Simulation summary

[r²SCAN on HSE06 geometries] zinc-blende Si0.5Ge0.5, pair made of O in an interstitial position and H in an interstitial position (O(i)–H(i)), an ordered alloy, charge 0, spin 1/2, about Cs symmetry, nucleus: Si with 4 Ge at 2.40 Å, 6.0 Å from the atom with the most spin, mean of 2 alike (remark: this charge is never the stable one): atomic spin population (Voronoi partitioning) = 0.018 electrons
[DD-PBE0 on HSE06 geometries] silicon-I, S substitutional (S(Si)), charge +1, spin 1/2, about C3v symmetry, nucleus: Si with 3 Si at 2.35 Å and 1 S at 2.45 Å, with the most spin, mean of 3 alike: atomic spin population (Voronoi partitioning) = 0.111 electrons
[r²SCAN on HSE06 geometries] 4H-silicon carbide [P6_3mc], pair made of O in an interstitial position and F in an interstitial position (O(i)–F(i)), 4H polytype, charge 0, spin 1/2, about Cs symmetry, nucleus: Si with 4 C at 1.85 to 1.89 Å, 1.85 Å from the atom with the most spin, mean of 2 alike (remark: this charge is never the stable one): atomic spin population (Voronoi partitioning) = 0.006 electrons
[PBEsol on HSE06 geometries] α-quartz silicon dioxide [P3_221], pair made of a N atom occupying an O lattice site and a C atom occupying a Si lattice site (N(O)–C(Si)), charge 0, spin 1/2, about C1 symmetry, nucleus: Si with 4 O at 1.61 to 1.64 Å, 3.62 Å from the atom with the most spin: atomic spin population (Voronoi partitioning) = 0.003 electrons
[DD-PBE0 on HSE06 geometries] β-Si3N4 [P63/m], S on N's site, charge -2, spin 1/2, on the N site with 3 Si at a mean 1.74 Å, about C1 symmetry, nucleus: Si with 3 N at 1.77 to 1.85 Å and 1 Si at 2.44 Å, 3.03 Å from the atom with the most spin (remark: this charge is never the stable one): atomic spin population (Voronoi partitioning) = 0.082 electrons
[PBEsol on HSE06 geometries] sinoite (disilicon dinitride oxide), O on the N site (O(N)), charge -2, spin 1/2, about C1 symmetry, nucleus: Si with 2 O at 1.71 to 1.75 Å and 2 N at 1.75 to 1.81 Å, 2.83 Å from the atom with the most spin (remark: this charge is never the stable one): atomic spin population (Voronoi partitioning) = 0.174 electrons
[DD-PBE0 on HSE06 geometries] wurtzite GaN [P63mc], Cr on Ga's site, charge +1, spin 1, about C3v symmetry, nucleus: Cr with 4 N at 1.87 to 1.88 Å, part of the defect and with the most spin: atomic spin population (Voronoi partitioning) = 1.971 electrons
[DD-PBE0 on HSE06 geometries] zinc-blende GaAs [F-43m], O on As's site next to a vacancy of Ga, charge -1, spin 1/2, about Cs symmetry, nucleus: As with 4 Ga at 2.45 to 2.47 Å, 4.16 Å from the atom with the most spin, mean of 2 alike, the lower in isotropic coupling's size of 2 such: atomic spin population (Voronoi partitioning) = 0.021 electrons